Task: estimate the rev-vdW-DF2 result for the reaction Rh(CH3)(PF3)2* + H* → Rh(PF3)2* + CH4* on the Rh(211) surface (remark: the barrier may be far too high, as the path may not begin at the reactant's lowest pose).
Answer: rhodium-carbon distance in the activated complex (bond being broken) 2.29 angstrom, C-H bond length in the transition state (forming bond) 1.57 angstrom, ν_imag of the transition state (magnitude, slab frozen) 1024 cm^-1, net atomic Bader charges summed over the adsorbate in the transition state -0.22 e and zero-point energy correction to the forward activation energy 0.03 eV

Q: What does PBE0-D3(BJ)/SMD//B3LYP-D4 give for the aqueous cleavage of the Hf-O bond of HfF3-OSi(OH)3 (a cluster model of a silicate of Hf) by H3PO4 (3 further explicit waters, etchant at 1 mol/L, a path on which the metal first binds the new group) (remark: this method missed its lab check; in ωB97M-V/SMD it lies below a neighboring minimum, so is no barrier from that side; includes the metal's uptake of water; the metal may hold too few waters; forms with a further bridge, which can be much lower, were left out)?
A: The G_rel of the 2nd TS (H transfer, 25 °C, reference: reactants at infinite separation) is -46.7 kJ mol⁻¹.

Q: What does GGA-PBEsol give for wurtzite-structure AlN containing 8.33 at.% magnesium and 8.33 at.% titanium relative to total cations ((0001) film at +2% biaxial strain, one quasi-random Al40Mg4Ti4N48 cell) (remark: not checked against measurements)?
A: The static dielectric tensor component ε_11 = ε_22 at constant strain (3 ∥ c) is 9.51 and the static dielectric constant parallel to c at constant strain, ε_∥^S is 12.73.

Q: What does PBEsol ΔSCF on r²SCAN+rVV10 geometries give for a C atom (in C6H19HfInN3O2; bonded to 3 H and N; 4.9 Å above the adsorbate-free surface's top heavy atom; one of 5 alike) of the adsorbed product of the step In-O-H* + Hf(NMe2)4 → In-O-Hf(NMe2)3* + HNMe2 (earlier: InMe3 binds at O-H and loses Me as CH4, then H2O replaces the grafted group's Me with OH, releasing CH4 (twice)) on α-cristobalite SiO2(101) surface with 4.9 single silanol groups per nm² (coverage 0.61 per nm²) (remark: not checked against measurements; the product may have lower forms)?
A: The C 1s binding energy minus that of C bonded to 3 H and one N in Hf(NMe2)4 gas is 0.81 eV.

Q: What does PBEsol on r²SCAN+rVV10 geometries give for Mn-for-Ti substitution at the (100) 180° domain wall of tetragonal BaTiO3 (with a and b clamped to SrTiO3, charge 0, defect at (0.5, 0.5, 0.5) of the non-polar parent's cell, one defect per 65 Å² of wall, wall moving held flat) (remark: not checked against measurements)?
A: The easier-direction activation barrier for a domain-wall step across the defect is 0.325 eV, the activation energy of the single wall step that crosses the defect, taken in the harder direction is 0.325 eV, the overall energy barrier for the domain wall to pass the defect, easier direction is 0.325 eV, the overall energy barrier for the domain wall to pass the defect, harder direction is 0.325 eV and the intrinsic domain-wall motion barrier (no defect) for the same wall area is 0.307 eV.

Task: estimate the ωB97X-D3(BJ) result for gaseous YCl2Br⁺ (doublet, cation of: bromodichloroyttrium).
Answer: min. Y-Cl distance (centre to ligand) 2.348 angstrom, maximum centre-to-ligand Y–Cl distance 2.462 angstrom, Y–Br distance 2.669 angstrom, smallest ∠(Br–Y–Cl) 66 °, largest angle subtended at Y by Br and Cl 115 ° and angle between two Y–Cl bonds 117 °

Q: What does LAK + Landauer transport give for the hcp Ru(0001) / hcp Ru(0001) interface with 7 O atoms per nm² inserted (listed from the bottom up, close-packed rows parallel) (remark: the same calculation in r2SCAN missed its lab check on sharp joins of pure metals; an idealized interface; a lower structure may exist)?
A: The area-normalized resistance is 0.440 fΩ m², the R̄ is 42.9 % and the Landauer conductance per unit cross-sectional area is 0.9753 ×10¹⁵ S/m².

Q: What does PBE0-D3(BJ)//ωB97X-D3(BJ) give for the prereaction complex for the ligand exchange ZrCl4(g) + Al(CH3)3(g) → Zr(CH3)Cl3(g) + Al(CH3)2Cl(g) (singlet) (remark: not checked against measurements)?
A: The relative enthalpy at 298 K (vs. separated reactants) is -74.1 kJ mol⁻¹.

Q: What does r2SCAN meta-GGA give for an O atom (bonded to 1 In, 1 Ga and 1 Zn; to 2 In, 1 Ga and 1 Zn without the defect; 2.98 Å from the defect) at an O vacancy (charge 0; the missing O was bonded to 1 In, 1 Ga and 2 Zn; nearest metals Zn at 2.1 Å, Ga at 2.2 Å, In at 2.3 Å, Zn at 2.4 Å and Zn at 3.0 Å) in low-density amorphous structure of InGaZnO4 at 4.75 grams per cubic centimetre (remark: not checked against measurements; a learned potential made the glass; with the core hole its sign may differ)?
A: The initial-state ΔBE(O 1s) vs. the O mean in the defect-free film is 0.03 eV and the O 1s binding energy shift without final-state effects, relative to the same atom in the absence of the defect is 0.13 eV.

Q: What does transition-state theory on r²SCAN+rVV10 give for the reaction Hf(OtBu)4 → Hf(OtBu)3* + OtBu* (Hf(OtBu)4 = tetrakis(tert-butoxo)hafnium) at a full inhibitor layer of ethanol (bound by EtOH → C2H5O* + ½ H2; 6.7 per nm²) on bare W(110) (1.48 nm² cell, gas at 10 Pa) (remark: not checked against measurements; from a constrained structure, not a true saddle; the final products' energy is unknown; with estimated vibrations)?
A: The lg(r_net / s⁻¹) per site, competing pathways excluded, T = 150 °C is -80.5, the lg(r_net / s⁻¹) per site, competing pathways excluded, T = 250 °C is -66.5 and the lg(r_net / s⁻¹) per site, competing pathways excluded, T = 350 °C is -57.0.

Task: estimate the r2SCAN meta-GGA result for an O atom (bonded to 1 In and 2 Ga; 3.70 Å from the defect) at an O vacancy holding one H (charge +1; as H on metal; the missing O was bonded to 2 In and 1 Ga; nearest metals In at 1.8 Å, In at 2.0 Å, Ga at 2.8 Å, In at 3.6 Å and Ga at 3.7 Å) in amorphous indium-gallium oxide (1:1 In:Ga) (remark: not checked against measurements; a learned potential made the glass; includes a lasting rearrangement of the glass; without the cell's charged background, about 0.2 eV higher per unit of positive charge; with the core hole its sign may differ).
Answer: initial-state ΔBE(O 1s) vs. the O mean in the defect-free film 0.54 eV and O 1s binding energy shift without final-state effects, relative to the same atom in the absence of the defect 0.49 eV

Q: What does r²SCAN+rVV10 give for a single Mo adatom on the Ta_0.75Pd_0.25 top layer of Ta(110) (remark: the added element's arrangement is assumed)?
A: The energy change on exchange with a top-layer atom is -1.364 eV.

Task: estimate the r²SCAN+rVV10 result for the reaction Ru(dmbd)(CO)3 → RuC9H10O3(NH2)* (in which the surface's Si-N bond parts, with what it took from the surface in brackets; Ru(dmbd)(CO)3 = tricarbonyl(2,3-dimethylbutadiene)ruthenium) at a full inhibitor layer of acetylacetone (enol) (bound by Hacac + NH2* → C5H7O2* + NH3; 3.4 per nm²), less one molecule per cell, on amorphous Si3N4 with 4.3 NH2 and 4.3 NH per 100 Å² of surface (1.16 nm² cell) (remark: one patch of a glass that a learned potential made; the slab has a lower form).
Answer: r‡(O–Si) for the reacting atoms 1.74 angstrom, r‡(C–N) for the reacting atoms 1.32 angstrom and r‡(Si–N) for the reacting atoms 2.41 angstrom

Task: estimate the r2SCAN meta-GGA result for Si-terminated C54 TiSi2(111) with a flat, clean surface (cut with its top layer 0.33 Å above the next (Ti) layer, primitive surface cell, with a the shortest axis and c the longest) (remark: not checked against measurements).
Answer: fraction of electrons reflected into a different band 0.36

Q: What does DD-RSH-CAM give for substitutional sodium on the hafnium site in HfZrO4 [P2_1] (an ordered alloy) (remark: this charge state isn't settled)?
A: The distance between Na and its nearest neighbor O in the -1 charge state is 2.06 angstrom, the sodium displacement from the lattice site in the -1 charge state is 0.24 angstrom, the distance between Na and its nearest neighbor O in the -3 charge state is 2.19 angstrom and the sodium displacement from the lattice site in the -3 charge state is 0.06 angstrom.

Q: What does DD-PBE0 on HSE06 geometries give for a nitrogen vacancy in wurtzite GaN [P6_3mc] (charge 0, spin 1/2, about Cs symmetry, nucleus: Ga with 3 N at 1.95 to 1.96 Å, with the most spin)?
A: The e²qQ/h for ⁶⁹Ga is 27.9 MHz and the N↑ − N↓ in the atom's Voronoi cell is 0.152 electrons.